DFT results

DFT (PBE) gives PtPdCo2Si4 in Pm (-3% uniaxial strain along [010], other dimensions held) a calculated Eg of 0.00 eV. DFT (r2SCAN) predicts that cubic CsSnCl3 has a shear modulus (VRH average) of 11.03 GPa, an E_VRH of 29.00 GPa, a second-order elastic constant C11 of 58.09 GPa, a second-order elastic constant C12 of 10.19 GPa and a second-order elastic constant C44 of 6.17 GPa.